amorphous Al3O3N, reaction Al-N + H2O → Al-OH + H-N of one molecule with one Al-N bond, at one 1.87 Å bond picked for a low transition state, with the attacked Al bonded to 2 O and 2 N, and the leaving N to 4 Al at angles of 82°, 110° and 156° to the bond | rev-vdW-DF2 on r²SCAN+rVV10 geometries (remark: not checked against measurements; a learned potential made the glass; other bonds change too; the search is unsure in glasses with a metal) | initial-state energy (molecule next to the bond) referenced to the free gas and the bare glass: -0.04 eV
elementary step CH3Br* + * → CH3* + Br* on Mo(111) | RPBE//rev-vdW-DF2 (remark: not checked against measurements) | ΔE_r (each adsorbed species calculated separately): -2.24 eV
4H-SiC [P63mc], In on C's site, 4H polytype, hexagonal (h) C site, charge -1, no free-carrier scattering, 1e20 defects/cm³, averaged over directions | r²SCAN + T-matrix and Boltzmann transport (remark: this method missed its lab check on dopants that give free carriers; the defect's scattering is probably a little low) | lattice thermal conductivity κ_L at 200 K: 204 W m⁻¹ K⁻¹ | lattice thermal conductivity κ_L at 400 K: 110 W m⁻¹ K⁻¹ | lattice thermal conductivity κ_L at 600 K: 79.5 W m⁻¹ K⁻¹
added oxygen atom in amorphous Ta75Si25, individual cell, highest-lying saddle on the easiest path for long-range transport, Ta at 1.95, 2.00, 2.07 Å, zero-point vibrational energy omitted | RPBE on rescaled r²SCAN geometries (remark: not checked against measurements; for H in metallic glasses such barriers are mostly above the measured ones; a learned potential made the glass) | E_a per atom for permeation from triplet O2(g): -1.53 eV
a free-standing (11-20) film of 2 cation layers cut from α (corundum, R-3c) Ga2O3, indexed on a 5.0 × 5.0 × 13.4 Å cell, bare | r²SCAN+rVV10 (remark: not checked against measurements) | energy of the crystal that it was cut from relative to the bulk β (C2/m) phase: -1.3 meV per cation
SiO2 on the polar faces of 4H-SiC (model 2), Si atom (bonded to 4 O at 1.59 to 1.63 Å; 5.5 Å into the amorphous SiO2 from the interface at the C face (000-1) of 4H-SiC) in a stack | HSE06 ΔSCF (remark: atoms' shifts narrowly missed their lab check; one small model of the interface; the frozen core made Si's shifts 12% too large in test molecules; includes this model's interface dipole) | ΔE_B(Si 2p) referenced to the average line position inside the 4H-SiC layer: 2.69 eV
monoclinic Y2Al3Si2 [No. 12], crystal structure from r²SCAN, cell edges b, c, a in order of increasing length | LAK | average Fermi velocity: 7.62 ×10⁵ m/s
cyclo-CH(CH2CH3)CH2CH2CH2CH2 adsorption structure on Rh(111) | r²SCAN+rVV10//rev-vdW-DF2 (remark: the same calculation in rev-vdW-DF2 missed its lab check; the slab's lower magnetic state isn't used) | adsorbate binding energy (negative = attractive): -1.12 eV | reaction energy of formation from gaseous CH4 and gaseous H2: 4.15 eV
tetragonal titanium aluminide (TiAl) [No. 123], O at a vacancy trap on the Ti sublattice, O coordinated by 2 Al and 3 Ti | RPBE on rescaled r²SCAN geometries (remark: not checked against measurements; run without spin, though r2SCAN would give the crystal moments) | ZPE-uncorrected E_bind(O_i–vacancy) with attraction taken as positive: 0.45 eV | O–vacancy binding energy (relative to interstitial O, positive for attraction, with r2SCAN ZPE correction): 0.47 eV
Al3Zr [I4/mmm], Al-Zr divacancy, D023 structure | RPBE (remark: not checked against measurements) | complex binding energy (Al vacancy and Zr vacancy, positive if bound): 0.10 eV
CH4 adsorbed on the Co/Si-terminated CoSi(100) surface | RPBE//rev-vdW-DF2 (remark: the same calculation in rev-vdW-DF2 missed its lab check) | adsorbate binding energy (negative = attractive): 0.13 eV
a single Mo adatom on Si(100)-(2×1), with one H on each dimer atom | r²SCAN+rVV10 (remark: this method missed its lab check on metal adatoms; the adatom is metastable, as it's lower once it enters or rearranges the surface; it lies within the top layers, so is no ordinary adatom) | ΔE_ads from the free atom (negative = exothermic): -2.638 eV
gas-phase reaction Al(Me-amd)(CH3)2 → Al(CH3NC(CH2)NCH3)(CH3) + CH4, Me-amd: N,N'-dimethylacetamidinate | RPBE//PBE0-D3(BJ) (remark: not checked against measurements) | ΔH_rxn at 298 K: 113.0 kJ/mol
rocksalt magnesium oxide, Au_Mg, defect density 1e20 cm-3, +1 charge state, 2 unpaired spins, 300 K, BTE-RTA, electron-phonon scattering not included | HSE06 (partly with r²SCAN force constants) + T-matrix and Boltzmann transport (remark: the same calculation in r2SCAN missed its lab check on dopants that give free carriers; the defect's scattering is probably a little low; leaves out scattering by the defect's spin or reorientation) | frequency below which phonons contribute 50% of κ_L: 7.1 THz | mean free path below which phonons carry 50% of the heat: 21 nm
cubic diamond (carbon), O_C–N_C pair, charge +1, atom: N with 3 C at 1.46 Å, part of the defect | r²SCAN ΔSCF (remark: such values missed their lab check) | N 1s core-level shift with respect to N_C in the +1 charge state: -3.31 eV | initial-state term of ΔE_B(N 1s) (reference: N on the C site, defect charge +1): -4.01 eV | final-state component of the N 1s CLS (vs. N_C with q = +1): 0.70 eV
monolayer PtSe2 sliding on monolayer HfS2 from the antiparallel AbC AcB to the antiparallel AbC BaC configuration, stacking written from the bottom layer up, anion sites capitalized, lattice mismatch fully accommodated by strain | LDA (remark: not checked against measurements; the LDA lacks long-range dispersion) | interlayer binding energy (in AbC AcB stacking): 12.10 meV/Å²